DFT results

The (100) surface of orthorhombic Mn2Co3Al intermetallic (Cmmm) (film thickness 7.9 Å) was studied in MACE-MPA-0 (machine-learned potential), where its surface energy equals 2.06 J/m2. Within r²SCAN, the (010) surface of orthorhombic BeZnTe2 (beryllium zinc telluride) (Pna21) (film thickness 4.1 Å) is found to have a surface energy of 0.27 J/m2. The (101) surface of tetragonal Ti3MoCo2 intermetallic (P4/mmm) (film thickness 11.4 Å) was studied in HISS (remark: doubtful: it includes the strain energy of another functional's geometry), where its surface energy equals 2.73 J/m2. Within r²SCAN, the (10-10) surface of hexagonal Sc3NiGa3Ge2 (scandium nickel gallium germanide) (P-62m) (film thickness 17.2 Å) is found to have a surface energy of 1.02 J/m2. Within PBEsol, the (10-10) surface of trigonal Tl2ZrF6 (thallium zirconium fluoride) (P-3m1) (film thickness 15.8 Å) is found to have a surface energy of 0.11 J/m2. The (10-10) surface of TiNi3Zn2 (P-3m1) (10.6 Å film) was studied in r²SCAN, where its surface energy equals 2.12 J/m2. orthorhombic Zn3S2Se (110) (Cmc21) (film thickness 11.3 Å) was studied in PBEsol+D3(BJ) (remark: doubtful: it includes the strain energy of another functional's geometry), where its surface energy equals 0.69 J/m2. Within HSE06, the (110) surface of Y2CuGa (P4/mmm) (12.1 Å film) (remark: doubtful: it includes the strain energy of another functional's geometry) is found to have a surface energy of 1.12 J/m2. The (110) surface of Li2CaI4 (C2/m) (4.3 Å film) was studied in PBEsol, where its surface energy equals 0.17 J/m2. The (11-20) surface of rhombohedral Li4SrBi2 intermetallic (R-3m) (film thickness 11.9 Å) was studied in PET-MAD-S 1.6 (machine-learned potential), where its surface energy equals 0.67 J/m2. The (101) surface of tetragonal Sc3RhNi2 intermetallic (P4/mmm) (film thickness 9.0 Å) was studied in SCAN+rVV10 (remark: doubtful: it includes the strain energy of another functional's geometry), where its surface energy equals 2.17 J/m2. Within PBEsol, the (010) surface of orthorhombic LaYPd2In4 intermetallic (Amm2) (film thickness 9.1 Å) is found to have a surface energy of 1.15 J/m2. The (001) surface of monoclinic InGaAl2O6 (indium gallium aluminum oxide) (C2/c) (film thickness 7.8 Å) was studied in HSE12s+SOC (remark: doubtful: it includes the strain energy of another functional's geometry), where its surface energy equals 1.53 J/m2. Within HSE06, the (11-20) surface of InAl2PSb2 (P3m1) (8.5 Å film) is found to have a surface energy of 0.43 J/m2. Within SevenNet-0 (machine-learned potential), the (010) surface of Ca5ZnO6 (C2/m) (10.0 Å film) is found to have a surface energy of 1.20 J/m2. Within r2SCAN+rVV10, the (11-20) surface of rhombohedral Y4PdCu2Zn intermetallic (R-3m) (film thickness 12.2 Å) (remark: doubtful: it includes the strain energy of another functional's geometry) is found to have a surface energy of 1.33 J/m2. The (101) surface of tetragonal CaLaCo4Ge4 (calcium lanthanum cobalt germanide) (P4/mmm) (film thickness 14.8 Å) was studied in HSE06 (remark: doubtful: it includes the strain energy of another functional's geometry), where its surface energy equals 1.62 J/m2. Within HSE06, the (100) surface of orthorhombic Mg2YIn3 intermetallic (Cmmm) (film thickness 4.5 Å) (remark: doubtful: it includes the strain energy of another functional's geometry) is found to have a surface energy of 0.84 J/m2. rhombohedral CdCN2 (10-10) (R-3m) (film thickness 4.1 Å) was studied in r²SCAN, where its surface energy equals 1.03 J/m2. The (100) surface of tetragonal LaTi2Rh2 intermetallic (I4/mmm) (film thickness 8.5 Å) was studied in WC (remark: doubtful: it includes the strain energy of another functional's geometry), where its surface energy equals 1.74 J/m2. The (100) surface of tetragonal MoCoNi2 intermetallic (I4/mmm) (film thickness 8.7 Å) was studied in r²SCAN, where its surface energy equals 2.99 J/m2. The (100) surface of monoclinic Ac2Cu2O5 (actinium copper oxide) (C2/m) (film thickness 12.7 Å) was studied in MACE-MPA-0 (machine-learned potential), where its surface energy equals 0.53 J/m2. Within r2SCAN+SOC, the (010) surface of orthorhombic HfIrAl2 intermetallic (Cmcm) (film thickness 14.3 Å) (remark: doubtful: it includes the strain energy of another functional's geometry) is found to have a surface energy of 1.99 J/m2. The (101) surface of tetragonal Sc4ZrPd5 intermetallic (P4/mmm) (film thickness 9.5 Å) was studied in PBEsol, where its surface energy equals 1.77 J/m2.